We ran HSE06@PBE on Si2As3PO14 (P1, No. 1) and found that its calculated direct band gap is 4.707 eV.